crystal & space group & case & theory & remark & result \\
\hline
Na$_3$Np$_2$VN$_6$ & C2/m & - & DFT (r2SCAN) & - & energy above hull (E$_{hull}$) 95 meV per atom \\
RbNpS$_2$ & P6$_3$/mmc & - & r²SCAN+rVV10 shifted to the HSE06 gap & - & n at 589 nm 2.37 \\
Ni(O$_2$)F & C222$_1$ & - & DFT (r2SCAN) & - & D$_{sw}$ 506 meV Å²; A$_{exch}$ 5.1 pJ/m \\
Al-N glass (50 at.% N, balance Al) & - & selenium dopant on an aluminum site, ⟨…⟩ over sites & hybrid DFT (HSE06) & this method failed its lab check in oxides; a learned potential made the glass & ε(3+/2+) − E$_v$ 0.52 eV; E$_c$ − ε(3+/2+) 3.00 eV; ε(2+/1+) − E$_v$ 0.27 eV; E$_c$ − ε(2+/1+) 3.25 eV; ε(1+/0) − E$_v$ 1.50 eV; donor ionization energy (1+/0) 2.02 eV \\